Task: estimate the SCAN result for IrRu₃ [P3̄m1].
Answer: DOS near E_F (about ±0.2 eV) 0.762 states/eV per atom